First-principles data

According to HSE06 on r2SCAN geometries, a Zn atom (bonded to 4 O; 3.52 Å from the defect) at an O vacancy holding one H (charge +1; as H on metal; the missing O was bonded to 1 In, 1 Ga and 1 Zn; nearest metals Ga at 2.0 Å, Zn at 2.0 Å, In at 2.5 Å, Zn at 3.2 Å and In at 3.4 Å) in InGaZnO₄ in the amorphous phase (remark: such values missed their lab check; a learned potential made the glass) has a quadrupole coupling C_Q of ⁶⁷Zn of 26.7 MHz.